DFT results

compound & space group & system & method & atomic volume [Å³ per atom] \\
\hline
Nb2CuSi2 & Immm & - & HISS & 14.3 \\
orthorhombic ordered PbSe$_{1.5}$S$_{0.5}$ & Fmm2 & - & PET-OMAD-S (machine-learned potential) & 25.4 \\
trigonal In$_2$NP & P3m1 & -0.75% biaxial strain in the (0001) plane & r²SCAN & 20.1 \\
orthorhombic KCN (potassium cyanide) & Pmmn & - & r²SCAN+D3(BJ) & 22.1 \\
orthorhombic TaNb$_2$Ag$_6$In$_3$ & Cmmm & - & r²SCAN & 18.5 \\
tetragonal K$_2$TlTaSe$_4$ & I$\bar{4}$2m & - & GGA-PBEsol & 30.8 \\
VMo5Ge2 & P-4m2 & - & r²SCAN & 14.7 \\
orthorhombic Eu$_4$AgAs & Cmmm & - & HSE06+D3(BJ) & 31.3 \\
AgSn2 & C2/m & - & r²SCAN & 23.7 \\
rhombohedral ordered Cd$_{0.75}$Hg$_{0.25}$S$_{0.5}$Se$_{0.5}$ & R3m & - & r²SCAN & 27.2 \\
tetragonal CsLiZnS$_2$ & I$\bar{4}$m2 & - & DFT-LDA & 21.2 \\
orthorhombic Sc$_2$Se$_3$ (scandium(III) selenide) & Immm & +1% uniaxial strain along [010] & LAK & 25.6 \\
cubic CaLaRh$_2$ & Fm$\bar{3}$m & - & HSE & 21.2 \\
monoclinic MoOBr$_2$I$_2$ & C2/m & - & r²SCAN+rVV10 & 27.8 \\
tetragonal Hg$_2$SiS$_4$ & I$\bar{4}$2m & - & DFT-LDA & 23.1 \\
hexagonal CaCuSi$_2$ & P6$_3$/mmc & - & GGA-PBEsol & 17.9 \\